Computed values

## nickel monosilicide (Pnma), stoichiometric crystal
r2SCAN + transition-state theory with r2SCAN vibrations results
remark: this method missed its lab check on diffusion in compounds; a lower path may exist
local Arrhenius slope at 300 °C, as an activation energy, of the net-transport (not tracer) diffusivity of Si in the b direction: 2.37 eV
log10 of the mass-transport (non-tracer) diffusion coefficient of Si along the b axis in cm²/s at 100 °C: -34.4
log10 of the mass-transport (non-tracer) diffusion coefficient of Si along the b axis in cm²/s at 300 °C: -23.2
log10 of the mass-transport (non-tracer) diffusion coefficient of Si along the b axis in cm²/s at 400 °C: -20.1
D0 of Si for net transport (not tracer), ∥ b: 0.005 cm²/s
activation volume for net-transport (non-tracer) diffusion of Si along the b axis: 0.93 atomic volumes

## gas-phase dissociative electron attachment e⁻ + ZnH(SMe) → ZnH + SMe⁻
ωB97M-V//ωB97X-D3(BJ) results
remark: not checked against measurements
thermodynamic threshold energy at 0 K: 1.56 eV

## adsorbed CH2CHCO on Co(0001)
r2SCAN+rVV10//rev-vdW-DF2 results
remark: the same calculation in rev-vdW-DF2 missed its lab check
ΔE_form with CH4, H2O and H2 gases as the energy reference: 3.54 eV

## short-circuited Pt(001)/PbTiO3(001)/Pt(001) capacitor with a tetragonal P4mm film, 17 cation planes thick, ending in PbO, fcc Pt strained to fit the film, abrupt single-domain model, with Sr in place of all the outermost cations at its top interface, polarized away from the top interface
LDA on r2SCAN+rVV10 geometries results
remark: not checked against measurements
out-of-plane electric field in the film (negative when opposite to the polarization): -1.9 MV/cm

## free-standing brookite TiO2(001) slab with 6 cation layers, indexed on a 9.2 × 5.4 × 5.1 Å cell, with 5 HF taken up on each face per 50 Å² cell
r2SCAN+rVV10 results
remark: not checked against measurements
layer-averaged cation Bader charge (cation layer 1 from the surface, mean of top and bottom): 2.40 e
layer-averaged cation Bader charge (cation layer 2 from the surface, mean of top and bottom): 2.34 e
layer-averaged cation Bader charge (cation layer 3 from the surface, mean of top and bottom): 2.35 e

## the sublimation 1/2 Zn2(C14H25N2Si)2(Me)2(s) → ZnC15H28N2Si(g) (C14H25N2Si has SMILES CC(C)C(C)(C)[Si](C)(C)[N-]Cc1ccccn1), molecular crystal, space group P21/c, 2 formula units per primitive cell
r2SCAN-D4//rev-vdW-DF2 results
remark: the same calculation in rev-vdW-DF2 missed its lab check on differences between like compounds
electronic sublimation energy (no vibrational corrections): 140.8 kJ mol⁻¹
Δ_subH at 298 K (approximated by static Δ_subE − 2RT): 135.8 kJ mol⁻¹

## initially bare (110)-oriented InP after a surface uptake of 4.1 × 10¹⁴ HBr/cm², removal of one surface atom as PBr3(g), 1.47 nm² cell
RPBE//r2SCAN+rVV10 results
remark: not checked against measurements; an upper bound
energy of removal at the most favourable site found, using surface ligands where any are needed: 3.72 eV

## Ta-substituted orthorhombic Pca2_1 ZrO2 (Ta on 12.5% of cation sites) compensated by vacancies on 3.12% of cation sites, stress-free, one quasi-random Zr27Ta4O64 cell, single domain, axis 1 the long one and 3 along the polarization as counted from fluorite
HSE06 results
remark: not checked against measurements
elastic modulus C44: 79 GPa
elastic modulus C55: 74 GPa
elastic modulus C66: 112 GPa

## gaseous ZrCpMe, name: (cyclopentadienyl)(methyl)zirconium
binary-encounter-Bethe (BEB) theory on Hartree-Fock orbitals with an ωB97M-V threshold results
remark: not checked against measurements; Hartree-Fock's electronic state may differ from DFT's
total electron-impact ionization cross section Q_ion(8 eV): 0.727 Å²
total electron-impact ionization cross section Q_ion(10 eV): 1.75 Å²
total electron-impact ionization cross section Q_ion(12 eV): 3.33 Å²
total electron-impact ionization cross section Q_ion(15 eV): 5.55 Å²
total electron-impact ionization cross section Q_ion(20 eV): 9.62 Å²
total electron-impact ionization cross section Q_ion(30 eV): 15.1 Å²

## gaseous Co(CO)(NO)(SMe2)⁻, doublet, anion of: carbonyl(dimethyl sulfide)(nitrosyl)cobalt
ωB97X-D3(BJ) results
r(Co-C) (center to ligand): 1.751 Å
R_Co–N: 1.755 Å
R_Co–S: 2.226 Å
θ(C–Co–N): 150 °
θ(C–Co–S): 102 °
θ(N–Co–S): 108 °

## the gas-phase dissociative ionization e⁻ + NHSiMe3 → SiMe3⁺ + NH + 2 e⁻, parent molecule: trimethylsilylaminyl radical
B2GP-PLYP-D3(BJ)//ωB97X-D3(BJ) results
remark: not checked against measurements
thermodynamic threshold energy at 0 K: 10.03 eV

## gas-phase dissociative electron attachment e⁻ + InMe(iPr) → InMe + iPr⁻
ωB97M-V//ωB97X-D3(BJ) results
remark: not checked against measurements
thermodynamic threshold energy at 0 K: 1.00 eV